{"formula": "CoPt3", "sg": "Pmmm, no. 47", "xc": "r²SCAN + SOC", "magnetocrystalline anisotropy constant [MJ/m³]": 2.79, "magnetic anisotropy energy (MAE) [meV per magnetic atom]": 1.0, "anisotropy field [T]": 11, "dimensionless magnetic hardness (κ)": 2.96, "BH_max limit [kJ/m³]": 79, "magnetic polarization J (spin only) [T]": 0.63, "expt.": "CoPt3 (Pm-3m): saturation magnetisation = 0.377 T; CoPt3 (phase not stated): magnetic anisotropy constant = 0.38 MJ/m³ (uniaxial perpendicular Ku, polycrystalline MBE film grown on silica at 300 C)"}